Simulation summary

bare Ti(0001) slab, surface Ti atom (bonded to H and 9 Ti, and to C and Si of the adsorbate; 0.3 Å below the adsorbate-free surface's top heavy atom; one of 2 alike) beside reacted SiMe3Cl (split into C3H7Si (on Ti), 2 × H (on Ti) and Cl (on Ti)), coverage = 0.84/nm2 | PBEsol ΔSCF on r²SCAN+rVV10 geometries (remark: its lab check passed, but had no case like this; other products may be lower) | binding energy of the Ti 2p3/2 photoemission line (zero at the Fermi level, calibrated using one measured line): 453.58 eV | ΔBE(Ti 2p3/2) vs. the substrate peak: -0.15 eV
TiO2(110) (rutile, clean surface), surface Ti atom (bonded to 5 O, and to O of the adsorbate; 1.0 Å below the adsorbate-free surface's top heavy atom) beside the adsorbed product of the step H2O → OH* + H* (H2O dissociates at a bond to H), coverage = 0.87/nm2 | HSE06 ΔSCF on r²SCAN+rVV10 geometries (remark: its calibration, in a metal, may not carry over; the product may have lower forms; less sure, as electrons probably drifted into a level that the hole pulls down; less sure for a transition metal in a compound) | BE(Ti 2p3/2) relative to E_vac of the surface prior to adsorption (single-line experimental calibration): 464.36 eV
clean TiN(100) slab, surface Ti atom (bonded to 5 N, and to N of the adsorbate; 0.4 Å above the adsorbate-free surface's top heavy atom) beside intact adsorbed NH, coverage = 0.86/nm2 | r²SCAN ΔSCF on r²SCAN+rVV10 geometries (remark: its lab check passed, but had no case like this; its calibration, in a metal, may not carry over; a bond of the surface opens) | binding energy of the Ti 2p3/2 photoemission line (zero at the Fermi level, calibrated using one measured line): 455.10 eV
bare (001) surface of C54-TiSi2, surface Ti atom (bonded to 8 Si, and to O of the adsorbate; 0.1 Å above the adsorbate-free surface's top heavy atom) beside reacted SiMe3(OMe) (split into C3H9Si (on Si and Ti) and CH3O (on Ti)), coverage = 0.64/nm2 | PBEsol ΔSCF on r²SCAN+rVV10 geometries (remark: its lab check passed, but had no case like this; the thin slab distorts; the surface is metastable, as it has a lower form; its calibration, in a metal, may not carry over; other products may be lower) | binding energy of the Ti 2p3/2 photoemission line (zero at the Fermi level, calibrated using one measured line): 454.33 eV